Compound, Space group, Case, Method, Remark, Result
HfNi, -, "(001) thin film, about 10 Å thick, with Ti for the outermost Hf", PBE+SOC, -, DOS near E_F (about ±0.2 eV) 0.949 states/eV per atom
matlockite-type BaFI, P4/nmm, -, PET-MAD-S 1.6 (machine-learned potential), -, formation energy -3.31 eV per atom
RhPtPb₄(110) surface, Cmme, 5.1 Å film, GGA-PBE, -, DOS near E_F (about ±0.2 eV) 0.690 states/eV per atom
Cd3ZnSe3S, Pm, -, Stillinger-Weber (force field), -, V/N 25.6 Å³ per atom
CaCoAuAl9, P-6m2, "Ga substituting for Al (10-fold site), 1 in 18", GGA-PBEsol, -, DOS near E_F (about ±0.4 eV) 0.348 states/eV per atom
NbSnPtS₆, Cm, "free-standing 2D crystal, 1 layer", PBE+D3(BJ), -, mean nearest-neighbor separation 2.430 angstrom; thickness between the outermost atoms 3.100 angstrom; lattice constant a 3.501 angstrom; unit-cell parameter b 18.07 angstrom
Hf4C3N, Pm-3m, "Se substituting for C, 1 in 12", MACE-MPA-0 (machine-learned potential), -, substitution energy E_sub 1.92 eV
BaSr₃Al₂Nb₂O₁₂, I4mm, -, SevenNet-l3i5 (machine-learned potential), doubtful: the cell and its end members may not have kept one structure, formation energy referenced to the P4/mmm phases of Sr₂AlNbO₆ and Ba₂AlNbO₆ 2.116 meV per atom